| Formula | Space group | Case | Method | Remark | EA [eV] |
|---|---|---|---|---|---|
| HfTiS4 | - | sheet | r2SCAN+D3(BJ)-ATM | - | 5.7 |
| Cs2SrSn2Se4 | C2/m | (010) surface, 6.3 Å film | SG4 | doubtful: the cells may differ in a second way, such as a distortion that only some of them made, so their differences needn't come from the stated change | 2.5 |
| orthorhombic InSbTe3 | Pnma | 2D form, 3 layers | HSE06+D3(BJ) | - | 4.3 |
| monoclinic Ge2Si3 | C2/c | (110) surface plane, 4.7 Å film, hydrogen-capped | MS-PBEl | - | 2.5 |
| GaIn3Se3S | - | Zn(Ga) center (next to 1 In, 1 S and 2 Se) in a sheet, 1 in 4 | DFT-PBEsol | - | 5.6 |
| tetragonal PbCa4Te5 | I4/mmm | (001) surface plane, 15.8 Å film | DFT-PBEsol | - | 3.1 |
| rock-salt strontium sulfide | - | (110) surface plane, 4.2 Å film | HISS | - | 1.6 |
| GaBNP | - | 2D form | PBEsol+D3 | - | 4.1 |
| Pd2Se3 | - | sheet | DFT-PBEsol | - | 4.3 |
| trigonal In2Te | P-3m1 | (0001) surface plane, 5.5 Å film | DFT (LDA) | - | 4.1 |
| SnHfS4 | - | 2D form | DFT-r2SCAN | - | 5.7 |
| triclinic Sn2VBaF8 | P-1 | (010) surface plane, 11.0 Å film | DFT-PBEsol | - | 2.5 |
| Ba3ZnN2O | P4/mmm | (110) surface, 5.7 Å film | DFT-PBEsol | - | 1.4 |
| ScCuSnSe2Te | Cmcm | (110) surface, 11.3 Å film | DFT-HSE06 | - | 4.2 |
| tetragonal Sc2GeTe4 | I-4m2 | (100) surface plane, 5.8 Å film | DFT-PBEsol | - | 4.3 |
| orthorhombic CsO2Cl | Cmcm | (100) surface plane, 16.2 Å film | DFT-HSE06 | - | 1.6 |
| orthorhombic Al2ScLaO6 | Imm2 | (100) surface plane, 10.6 Å film | r2SCAN+rVV10 | doubtful: the cells may differ in a second way, such as a distortion that only some of them made, so their differences needn't come from the stated change | 1.8 |
| monoclinic MnMgF4 | C2/c | (010) surface plane, 10.8 Å film | DFT-r2SCAN | - | 2.8 |
| NaBGeO4 | I-4 | (100) surface, 4.8 Å film | mBEEF | - | 1.4 |
| orthorhombic IrAsTe | Pca21 | (010) surface plane, 12.3 Å film | HISS+SOC | - | 4.1 |
| monoclinic Al4GaP4As | Cm | (010) surface plane, 3.9 Å film | HSEsol | - | 3.6 |
| monoclinic SnTi2Ca2O8 | C2/m | (110) surface plane, 10.5 Å film | HSE12s | - | 2.3 |
| AlAuClBr3 | - | I(Br) center (site 2 of 3) in a sheet, 1 in 18 | TASK | doubtful | 2.8 |
| Sr2FeTaO6 | - | (010) film, about 11 Å thick, with S for the outermost O | DFT-HSE06 | doubtful: the result may owe much to the strain of another method's geometry | 6.1 |
| SnLi2K2Te4 | - | film, in (110) orientation,, about 9 Å thick (on the ordered crystal's own axes) | N12-SX | - | 3.6 |
| monoclinic Ga5InTe4S2 | Cm | 2D form, 3 layers | rVV10 | doubtful | 4.6 |
| BaCdBiF | P4/nmm | (100) surface, 9.3 Å film | DFT-HSE06 | - | 2.2 |
| NaBaAgSnSe4 | I-4 | (100) surface, 11.1 Å film | r2SCAN+SOC | - | 4.0 |
| RbAuSeS2 | C2/c | (010) surface, 12.4 Å film | DFT (LDA) | - | 2.7 |
| In2AsSb | Pmc21 | (110) surface, 7.7 Å film | TM | - | 3.9 |
| trigonal GeGaSbSe | P3m1 | 2D form, 2 layers | DFT (LDA) | doubtful | 4.6 |
| RbSiH3 | P21/m | (110) surface, 14.0 Å film | DFT (LDA) | - | 2.1 |